Calculated properties

Q: What does r2SCAN meta-GGA give for a F atom occupying a N lattice site neighboring H in an interstitial position in GaN (in its lowest form at each charge) (remark: not checked against measurements)?
A: The relaxation volume for q = +1, EF at the VBM is 9.2 Å³, the relaxation volume for q = +1, EF at the CBM is 14.9 Å³, the change in formation energy per unit tensile biaxial strain in the (001) plane for charge state +1 with the Fermi level at the valence band maximum is -185 meV/%, the strain derivative of the defect formation energy for uniaxial stress along [100] (tensile strain positive), charge state +1, EF at the VBM, minimum over defect orientations is -101 meV/% and the upper limit over orientations of the formation energy vs. tensile strain slope, uniaxial stress along [100], charge +1, Fermi energy at the valence band edge is -5 meV/%.

Q: What does HSE06 hybrid DFT give for a B atom occupying a Si lattice site neighboring an O vacancy in hafnon (HfSiO4) (in its lowest form at each charge) (remark: not checked against measurements)?
A: The V_rel (q = 0) is -5.1 Å³.